Simulation summary

Cu2LuLaO2Se2 (space group P4mm, no. 99) by r2SCAN+D3(BJ)-ATM => lowest optical phonon at the zone centre (negative if imaginary) 51.77 cm⁻¹, mean electronic relative permittivity 7.322, long-wavelength refractive index (mean over directions) 2.706
GaAuHf (space group F-43m, no. 216) by PET-OMat-S (machine-learned potential) => lowest optical phonon at the zone centre (negative if imaginary) 151.2 cm⁻¹
Li4IClBr2 (space group I-4) by PBEsol => lowest optical phonon at the zone centre (negative if imaginary) 60.75 cm⁻¹, mean electronic relative permittivity 2.929, long-wavelength refractive index (mean over directions) 1.712, birefringence (extraordinary less ordinary index) 0.000
SnGe (space group Imm2, no. 44), sheared by +3.38% between the [010] and [100] axes by r2SCAN => lowest optical phonon at the zone centre (negative if imaginary) 37.43 cm⁻¹
RbBrF6 (space group R-3m) by r2SCAN+D3(BJ)-ATM => lowest optical phonon at the zone centre (negative if imaginary) -43.28 cm⁻¹, mean electronic relative permittivity 2.369, long-wavelength refractive index (mean over directions) 1.539, birefringence (extraordinary less ordinary index) 0.032
CdLa2O2 (space group I4/mmm, no. 139), at the lattice parameters of La2ZnO2 by PET-OMat-S (machine-learned potential) => lowest optical phonon at the zone centre (negative if imaginary) 75.68 cm⁻¹
GaNi2Mg (space group P4/mmm, no. 123), at the lattice parameters of MgPd2Ga by r2SCAN => lowest optical phonon at the zone centre (negative if imaginary) 82.57 cm⁻¹
PtHf2Se6 (space group R-3, no. 148) by HSE06+D3(BJ) => lowest optical phonon at the zone centre (negative if imaginary) 29.56 cm⁻¹